Calculated properties

When the Ba2In3Bi2 (1 0 0) surface (C2/m, #12) (17.3 Å film) is calculated with HSE12s, the calculated bandgap is 0.00 eV.
We ran HSE06 on SrCaIn2Al2Se8 (P422, #89) and found that its calculated bandgap is 2.36 eV.